At the PBEsol level, Ge diffusion in bulk Cu (remark: the same calculation in r2SCAN missed its lab check) shows a Ge_Cu–V_Cu pair migration barrier of 0.82 eV.